cubic Au(110)/cubic LiZnN(110) interface by r2SCAN+rVV10 (remark: this method failed a lab check: work of separation) => work of separation 1.65 J/m²
cubic TiW(100) [bcc (100)]/hexagonal Mg(10-10) interface by r2SCAN+rVV10 => work of separation 2.41 J/m², minimum distance across the interface d_min 2.83 Å, CPD 0.267 eV
hexagonal CrSb(0001)/tetragonal Ir3Si(110) interface by r2SCAN+rVV10 => work of separation 4.02 J/m², minimum distance across the interface d_min 2.35 Å, CPD -1.81 eV
Fm-3m GdSb(100) on Pm-3m RuAl(100), fit 4 by r2SCAN+rVV10 => work of separation 4.29 J/m², minimum distance across the interface d_min 2.67 Å, CPD -0.453 eV
tetragonal CaO2(001)/cubic Si(111) interface, lattice match 3 by r2SCAN+rVV10 => work of separation 5.34 J/m², minimum distance across the interface d_min 1.58 Å, interfacial dipole energy 0.199 eV
CuPd(110)–Sr-ended SrHfO3(101) interface by r2SCAN+rVV10 (remark: this method failed a lab check: a work of adhesion's change between two substrates) => work of separation 1.13 J/m², adhesion energy Wad (capped at twice the metal's surface energy) 1.13 J/m², contact angle (CA) 115 degrees
cubic Gd2Sn2O7(110)/cubic GaP(110) interface by r2SCAN+rVV10 => work of separation 1.00 J/m², minimum distance across the interface d_min 1.93 Å, interfacial dipole energy -1.21 eV
cubic Cu(111)/rhombohedral Bi2GeTe4(0001) interface by r2SCAN+rVV10 (remark: this method failed a lab check: work of separation) => work of separation 1.10 J/m²
cubic ZrRu(110)/tetragonal SrO2(001) interface by r2SCAN+rVV10 (remark: this method failed a lab check: work of separation) => work of separation 6.68 J/m²
tetragonal CoSn2(101)/hexagonal Ru(10-11) interface, lattice match 2 by r2SCAN+rVV10 => work of separation 3.74 J/m², minimum distance across the interface d_min 2.58 Å, CPD -0.613 eV
cubic Cu(110)/rhombohedral AlF3(01-12) interface by r2SCAN+rVV10 (remark: this method failed a lab check: work of separation) => work of separation 0.425 J/m²
tetragonal NbIr(100)/cubic LaMg(110) interface, lattice match 3 by r2SCAN+rVV10 => work of separation 3.76 J/m², minimum distance across the interface d_min 2.69 Å, CPD 1.15 eV